Computed values

AuGaSe2 in P3m1; DFT-PBEsol; formation enthalpy -0.18 eV/atom
monoclinic Ge<sub>8</sub>S<sub>3</sub>Se<sub>4</sub>Te in Pm, no. 6; rev-vdW-DF2; lattice constant a 8.768 Å; unit-cell parameter b 3.857 Å; unit cell dimension c 10.98 Å; ρ 5.012 g/cm3; average nearest-neighbor distance ⟨d<sub>NN</sub>⟩ 2.533 Å; conventional-cell β 90.33 °
trigonal Ge<sub>2</sub>S<sub>3</sub>Se in P3m1, no. 156; DFT (LDA) (remark: doubtful: it includes the strain energy of another functional's geometry); formation enthalpy -0.30 eV/atom
orthorhombic SnGeS<sub>2</sub> in Pmc2<sub>1</sub>, no. 26; GW (G0W0@PBE); calculated direct band gap 1.545 eV